Computed values

At the r2SCAN meta-GGA level, ordered Hg0.5Cd0.5V2O6 (P-1, triclinic) shows a hole mass in the heaviest direction of 5.66 mₑ, a holes' distance to the next band at their edge of 0.31 eV, an electrons' least distance to the next band, among the states near their edge of 0.11 eV, a holes' least distance to the next band, among the states near their edge of 0.29 eV, a distance from the electrons' edge to the other spin's of 0.00 eV and a distance from the holes' edge to the other spin's of 0.00 eV.

At the r²SCAN+rVV10 level, Ca3GeSe4 (R3m, rhombohedral) shows a hole mass in the heaviest direction of 0.27 mₑ, a holes' distance to the next band at their edge of 2.13 eV, an electrons' least distance to the next band, among the states near their edge of 0.42 eV, a holes' least distance to the next band, among the states near their edge of 2.00 eV, a distance from the electrons' edge to the other spin's of 0.00 eV and a distance from the holes' edge to the other spin's of 0.00 eV.

At the r2SCAN meta-GGA level, CaLu2S4 (C2/m, monoclinic) shows a hole mass in the heaviest direction of 2.29 mₑ, a holes' distance to the next band at their edge of 0.00 eV, an electrons' least distance to the next band, among the states near their edge of 0.69 eV and a holes' least distance to the next band, among the states near their edge of 0.00 eV.

According to r2SCAN meta-GGA, zinc orthostannate (Pbam, orthorhombic) has a hole mass in the heaviest direction of 4.50 mₑ and a holes' distance to the next band at their edge of 0.15 eV.

According to r²SCAN+rVV10, VBr3 (R-3) has a hole mass in the heaviest direction of 8.48 mₑ, a holes' distance to the next band at their edge of 0.11 eV, an electrons' least distance to the next band, among the states near their edge of 0.00 eV and a holes' least distance to the next band, among the states near their edge of 0.00 eV.

At the r2SCAN meta-GGA level, Li6CaMg2O6 (R-3) shows a hole mass in the heaviest direction of 3.56 mₑ, a holes' distance to the next band at their edge of 0.00 eV, an electrons' least distance to the next band, among the states near their edge of 2.07 eV and a holes' least distance to the next band, among the states near their edge of 0.00 eV.

According to r2SCAN meta-GGA, GaInP2Sr (P6_3mc, hexagonal) has a hole mass in the heaviest direction of 0.56 mₑ, a holes' distance to the next band at their edge of 1.17 eV, an electrons' least distance to the next band, among the states near their edge of 0.25 eV and a holes' least distance to the next band, among the states near their edge of 1.05 eV.

According to r2SCAN meta-GGA, LiBiOI2 (P4/nmm) (remark: or more) has a hole mass in the heaviest direction of 50 mₑ.

At the r²SCAN+rVV10 level, LiCaSb (Pnma) shows a hole mass in the heaviest direction of 0.68 mₑ, a holes' distance to the next band at their edge of 0.20 eV, an electrons' least distance to the next band, among the states near their edge of 0.00 eV, a holes' least distance to the next band, among the states near their edge of 0.12 eV, a mean mass of the heavier carrier of 0.48 mₑ and a contrast between the electrons' and the holes' directions of 19.7.

According to r2SCAN meta-GGA, zinc gallate (Imma, orthorhombic) (remark: or more) has a hole mass in the heaviest direction of 50 mₑ.

At the r2SCAN meta-GGA level, HgZnI4 (P21/m) shows a hole mass in the heaviest direction of 1.78 mₑ, a holes' distance to the next band at their edge of 0.03 eV, an electrons' least distance to the next band, among the states near their edge of 0.55 eV, a holes' least distance to the next band, among the states near their edge of 0.01 eV, a distance from the electrons' edge to the other spin's of 0.00 eV and a distance from the holes' edge to the other spin's of 0.00 eV.

According to r²SCAN+rVV10, AgBr6Rb2Tl (P2_1/c, monoclinic) has a hole mass in the heaviest direction of 1.19 mₑ, a holes' distance to the next band at their edge of 0.04 eV, an electrons' least distance to the next band, among the states near their edge of 1.25 eV, a holes' least distance to the next band, among the states near their edge of 0.00 eV, a distance from the electrons' edge to the other spin's of 0.00 eV and a distance from the holes' edge to the other spin's of 0.00 eV.